We ran PET-OMat-S (machine-learned potential) on MnFeNi$_{2}$ (Pmmm) and found that its V/N is 11.7 Å^3/atom.
When a (100) slab of PdNiGe$_{2}$ (Pmn2$_{1}$) (7.0 Å thick layer) is calculated with PBE (remark: doubtful: it includes the strain energy of another functional's geometry), the surface energy γ is 1.21 J/m2.
We ran SevenNet-l3i5+D3(BJ) (machine-learned potential) on LaY$_{2}$ScO$_{6}$ (R3) and found that its c$_{44}$ is 56.78 GPa, its ω$_{max}$(Γ) of the simulation cell is 609.0 1/cm, its mixing energy relative to Y$_{3}$ScO$_{6}$ and La$_{3}$ScO$_{6}$ in the R3 structure is -8.383 meV per atom, its Hill-averaged Poisson ratio is 0.306, its longitudinal sound velocity v$_{l}$ (polycrystalline) is 6.284 km/s and its S-wave velocity of the polycrystalline material is 3.321 km/s.
We ran SevenNet-0 (machine-learned potential) on Ge substituting for N (site 2 of 2) in β-Si3N4 (P63/m) (1 in 16) and found that its ΔE$_{sub}$ is 7.38 eV.